compound & space group & theory & result \\
\hline
tetragonal Pd₂InHf & P4/mmm, #123 & r2SCAN & mass density 11.61 g/cm³; mean nearest-neighbour (NN) spacing 2.831 angstrom; unit-cell edge length a 3.369 angstrom; unit cell dimension c 6.379 angstrom; ⟨dNN⟩ (Hf site, 8-fold coordination) 2.793 angstrom \\
orthorhombic NbTiAl & Imma, #74 & r2SCAN & mass density 5.516 g/cm³; mean nearest-neighbour (NN) spacing 2.708 angstrom; unit-cell edge length a 4.960 angstrom; b-axis length 5.298 angstrom; unit cell dimension c 7.687 angstrom; ⟨dNN⟩ (Ti site, 6-fold coordination) 2.589 angstrom \\
BaGa2Si2 & P-3m1 & PBEsol & mass density 4.758 g/cm³; mean nearest-neighbour (NN) spacing 2.648 angstrom; unit-cell edge length a 4.205 angstrom; unit cell dimension c 7.588 angstrom; ⟨dNN⟩ (Ga site, 4-fold coordination) 2.528 angstrom \\
monoclinic AlInSSe₂ & Cc, #9 & r2SCAN & mass density 4.098 g/cm³; mean nearest-neighbour (NN) spacing 2.328 angstrom; unit-cell edge length a 12.03 angstrom; b-axis length 6.893 angstrom; unit cell dimension c 7.576 angstrom; angle between the a and c axes of the conventional cell 121.1 deg \\